detailed balance with unit sticking on optB88-vdW//rev-vdW-DF2 gives adsorbed HCl on Ru(0001) (remark: the same calculation in rev-vdW-DF2 missed its lab check on binding energies; some starts fell apart, so it may be short-lived) a log10 of the desorption rate constant in s⁻¹ (200 °C) of 10.5, a log10 of the desorption rate constant in s⁻¹ (300 °C) of 11.1 and a log10 of the desorption rate constant in s⁻¹ (400 °C) of 11.4.
detailed balance with unit sticking on RPBE//rev-vdW-DF2 gives cyclo-C(CCH)CHCHCHCHCH adsorbed on Mo(110) (remark: the same calculation in rev-vdW-DF2 missed its lab check on binding energies) a log10 of the desorption rate constant in s⁻¹ (200 °C) of -18.4, a log10 of the desorption rate constant in s⁻¹ (300 °C) of -11.8 and a log10 of the desorption rate constant in s⁻¹ (400 °C) of -7.2.
detailed balance with unit sticking on r2SCAN+rVV10//rev-vdW-DF2 gives SiH₃Cl on Si-terminated hexagonal MoSi₂(101̄1) (remark: the same calculation in rev-vdW-DF2 missed its lab check on binding energies) a log10 of the desorption rate constant in s⁻¹ (200 °C) of 11.8, a log10 of the desorption rate constant in s⁻¹ (300 °C) of 12.3 and a log10 of the desorption rate constant in s⁻¹ (400 °C) of 12.5.